Computed values

LAK on r²SCAN geometries run on amorphous mixed oxide of indium, gallium and zinc in the atomic proportions 2:3:1, In atom (neighbours O at 2.06, 2.07, 2.07, 2.09 and 2.43 Å; nearest metal Ga at 2.94 Å; 2.76 Å from the defect) at interstitial H (charge +1; as a hydroxyl; nearest metals In at 2.5 Å, In at 2.6 Å, In at 2.8 Å, In at 2.9 Å and Ga at 3.1 Å) (remark: such values missed their lab check, which had only other elements; a learned potential made the glass) finished: ¹¹⁵In C_Q = 492 MHz, EFG asymmetry parameter η = 0.37
HSE06 ΔSCF on r²SCAN+rVV10 geometries run on clean wurtzite ZnO(10-10), Mo atom (bonded to 6 F, and to O of the surface) of intact adsorbed MoF6, coverage 0.75 per nm² (remark: not checked against measurements; at best metastable, as a reacted form is lower; a bond of the surface opens; less sure, as electrons probably drifted into a level that the hole pulls down; less sure for a transition metal in a compound) finished: Mo 3d5/2 core-level shift with respect to Mo bound to 6 F atoms in gaseous MoF6 = -4.49 eV
DD-r²SCAN run on baddeleyite (ZrO2), As on the O site, on the O site with 3 Zr neighbours at a mean 2.09 Å, net spin 0 μB at charge +1 and 1 μB at charge 0, in a metastable form at charge +1 (remark: it has rearranged away from the named sites; a lower electronic state was found; one charge is never the lowest (negative U); such values missed their lab check) finished: vertical luminescence energy for conduction-band electron capture, initial defect charge +1 = 0.42 eV, vertical defect-to-conduction-band transition energy, initial charge 0 = 3.85 eV
RPBE//rev-vdW-DF2 run on decomposition of SiH3N(CH3)2* to SiH2N(CH3)2* + H* over silicon-terminated tetragonal MoSi2(112) with preadsorbed chlorine (8.1 atoms/nm²), 1.24 nm² cell (remark: the surface itself rearranges; the layer has a lower arrangement that the search missed; the saddle has no imaginary mode on a rigid slab; may include a further rebuilding of the surface; the reactant is unbound in this method, so this means little) finished: transition-state energy relative to the adsorbed reactant = 1.94 eV
r2SCAN run on amorphous InZnO_x (In/Zn = 1/5), O atom (bonded to 5 Zn; 2.87 Å from the defect) at an O vacancy (charge +2; the missing O was bonded to 2 In and 2 Zn; nearest metals In at 2.2 Å, Zn at 2.2 Å, In at 2.4 Å, Zn at 2.5 Å and Zn at 3.2 Å) (remark: such values missed their lab check; a learned potential made the glass; the structure isn't a minimum in HSE06; the sign means little, as η is near 1) finished: ¹⁷O C_Q = -1.94 MHz, EFG asymmetry parameter η = 0.93
r2SCAN run on amorphous GaZnO_x (Ga/Zn = 5/1), O atom (bonded to 3 Ga; 2.90 Å from the defect) at an O vacancy with one H 3.9 Å away (charge -1; as H on metal; the missing O was bonded to 2 Ga and 2 Zn; the metals nearest to the vacant site are Ga at 1.4 Å, Ga at 1.7 Å, Ga at 2.1 Å, Ga at 3.0 Å and Ga at 3.6 Å) (remark: not checked against measurements; a learned potential made the glass; metals trap two of the electrons; without the cell's charged background, about 0.2 eV higher per unit of positive charge; with the core hole its sign may differ) finished: ΔEB(O 1s, initial state) with respect to the pristine-film O average = 0.19 eV, O 1s BE shift (initial state only, same atom, defective minus pristine) = 0.19 eV
HSE06 run on cubic Y2O3, Mn on the Y site, on the Y site with 6 O neighbours at a mean 2.28 Å, net spin 4 μB at charge 0 and 5 μB at charge -1 (remark: such values missed their lab check) finished: luminescence band width at 0 K for capture of an electron by the defect with charge 0 = 0.68 eV
RPBE on r²SCAN geometries run on tetragonal niobium nitride (Nb4N3) (space group I4/mmm, No. 139), Cd diffusing by the vacancy mechanism, on Nb's site, paired with a vacancy of Nb, rich limits set by the pure elements or spontaneous vacancies, ignoring other compounds (remark: the same calculation in r2SCAN missed its lab check; diffusion in real samples may be far faster) finished: Nb-rich activation energy for diffusion via equilibrium vacancies = 4.49 eV, N-rich activation energy for diffusion via equilibrium vacancies = 3.12 eV
r²SCAN ΔSCF on r²SCAN+rVV10 geometries run on (111) facet of In2O3 in the bixbyite structure, hydroxylated to 3.4 bridging OH per nm², F atom (in C2F3O2; bonded to C; one of 3 alike) of the adsorbed product of the step OH* + CF3COOH → O2CCF3* + H2O, coverage 0.56 per nm² (remark: not checked against measurements; the product may have lower forms) finished: EB(F 1s) − EB(F 1s, F bonded to C in CF3COOH gas) = -1.63 eV, ΔBE_initial(F 1s) vs. F bonded to C in CF3COOH(g) = -0.63 eV, screening contribution to the F 1s binding energy shift with respect to F bound to C in gaseous CF3COOH = -1.00 eV
r²SCAN+rVV10//rev-vdW-DF2 run on the reaction Ru(PF3)5* → Ru(PF3)4* + PF3* on Ru(0001) precovered with 2.5 I per nm², 1.59 nm² cell (remark: the same calculation in rev-vdW-DF2 missed its lab check on clean surfaces' barriers; an adsorbed state may be short-lived; the layer rearranges into a lower form than its reference; the layer has a lower arrangement that the search missed; the search may have missed a lower arrangement of the layer; the saddle is mainly another motion than the bond's breaking; further bonds break past the saddle) finished: activation barrier for the back reaction starting from separately adsorbed products = 3.84 eV
RPBE run on Cl diffusion along the Σ13 (431)[-111] symmetric tilt grain boundary in fcc Cu (remark: the same calculation in r2SCAN missed its lab check) finished: Ea along [-111], with any defect formation energy included = 1.11 eV, Ea along [2-57], with any defect formation energy included = 1.11 eV
r²SCAN+rVV10 run on La2Si2O7 (amorphous), reaction La-O + H2 → La-H + H-O of one molecule with one La-O bond, at one 2.36 Å bond picked for a low transition state and for a low product, with the attacked La bonded to 7 O, and the leaving O to 3 La at angles of 109° and 110° to the bond (remark: this method missed its lab check on reaction energies; a learned potential made the glass; other bonds change too; the search is unsure in glasses with a metal; the attacked bond doesn't fully break) finished: reaction free energy (25 °C, 1 bar of each gas) = 0.22 eV, reaction free energy (400 °C, 1 bar of each gas) = 0.68 eV, reaction free energy (900 °C, 1 bar of each gas) = 1.28 eV